Calculated properties

At the DFT (r2SCAN) level, Rh3Zn2Zr2 (space group C2/m, no. 12) shows an elastic constant (C11) of 251 GPa, an elastic constant (C12) of 127 GPa, an elastic constant (C13) of 105 GPa, an elastic constant (C22) of 262 GPa, an elastic constant (C23) of 79.4 GPa and an elastic constant (C33) of 229 GPa.

At the DFT (r2SCAN) level, Al11Ti4Zn (space group P4mm, no. 99) shows an electrons per atom (filled shells, Ti 3d) of 3.2, a band centre from the Fermi level (filled shells, Ti 3d) of -1.73 eV, an electrons per atom (filled shells, Zn 3d) of 9.9, a band centre from the Fermi level (filled shells, Zn 3d) of -7.53 eV, an electrons per atom (filled shells, Al 3p) of 2.3 and a band centre from the Fermi level (filled shells, Al 3p) of -3.84 eV.

At the r²SCAN + SOC level, LaMnRuGe2 (space group I-4m2) shows a magnetic anisotropy constant of 2.03 MJ/m³, a magnetic anisotropy energy of 1.2 meV per magnetic atom, a magnetic anisotropy field of 15 T, a magnetic hardness parameter of 4.60, a bound on the energy product of 24 kJ/m³ and a spin magnetisation of 0.35 T.

According to r²SCAN+U+rVV10, Cl4I2Rb2V (space group I4/mmm, no. 139) has an electron density of states mass of 1.5 m_e, an effective density of conduction states at 300 K of 4.6e+19 per cm³, a distance to the next conduction band of its spin of 0.06 eV, a distance to the conduction bottom of the other spin of 0.90 eV, a hole mass of 1.5 m_e and a hole density of states mass of 1.9 m_e.